Simulation summary

Compound, Symmetry, Method, Average Cd Bader charge [e], Average Ge Bader charge [e], Average O Bader charge [e]
Cd2Ge3O8, #12, r2SCAN, 1.39, 2.51, -1.29